According to rev-vdW-DF2, Mn2TaS6 in No. 12 (↑↓↑↓ spin stacking of (010) planes) has a near-Fermi-level density of states (DOS, window half-width ≈ 0.4 eV) of 0.442 states/eV per atom, a maximum local spin moment of 2.419 μB and a total energy relative to the ferromagnetically initialized calculation of 24.29 meV per Mn atom.
At the WC level, TaN in No. 194 shows a near-Fermi-level density of states (DOS, window half-width ≈ 0.2 eV) of 0.178 states/eV per atom.
According to mBJ, Y2Sr2O2S3 in No. 12 (at the lattice parameters of Sr2Bi2O2S3) has a calculated E_gap of 3.2 eV.
At the LAK level, GaCo3 in No. 225 shows a near-Fermi-level density of states (DOS, window half-width ≈ 0.2 eV) of 0.801 states/eV per atom, a mean Fermi velocity ⟨v_F⟩ of 3.285 10⁵ m/s, a near-E_F spin polarization of -66.38 % and a maximum local spin moment of 2.188 μB.
At the PBEsol level, GaLiGeO4 in No. 82 shows a G_H of 31.36 GPa, a modulus of elasticity (Hill average) of 79.90 GPa, a second-order elastic constant C11 of 74.04 GPa, a second-order elastic constant C12 of 37.66 GPa and a second-order elastic constant C13 of 56.66 GPa.
At the r²SCAN level, Mg2Hg3SeSTe3 in C2221 shows a V/N of 32 A^3/atom.
At the r2SCAN+D3(BJ) level, WTiS2Se2 in No. 164 (under biaxial strain of -0.5% in the (0001) plane) shows a lattice parameter a of 3.291 Å, a unit-cell edge length c of 25.15 Å, a ρ of 6.388 g cm⁻³, an average distance from each atom to its closest neighbor of 2.451 Å, a shortest center-to-vertex distance in the Ti coordination polyhedron of 2.395 Å and a maximum first-shell bond length around titanium of 2.542 Å.
According to r2SCAN+rVV10, MgAt2 in I-42d has an electron effective mass m* of 0.25 m₀.
According to r²SCAN, Nb11V in Cmmm has a B_0 of 175 GPa.
According to r²SCAN, Pd2TiZrSi2 in No. 160 (under biaxial strain of +0.8% in the (11-20) plane) (remark: doubtful) has an electron effective mass m* of 0.99 m₀.
At the r²SCAN level, PdHf2O in No. 63 shows a ρ of 13.29 g cm⁻³, an average distance from each atom to its closest neighbor of 2.365 Å, a lattice parameter a of 3.241 Å, a lattice constant b of 16.57 Å, a unit-cell edge length c of 4.460 Å and a ⟨d⟩ from the O site to its 6 NNs of 2.275 Å.
At the r2SCAN+rVV10 level, BaB2F8 in No. 164 shows an electron effective mass m* of 0.93 m₀.